At the r²SCAN level, orthorhombic ordered Ta0.5Nb0.5Ru (space group Imma) shows a mean interatomic distance between niobium and its 14 nearest neighbouring atoms of 2.926 angstrom.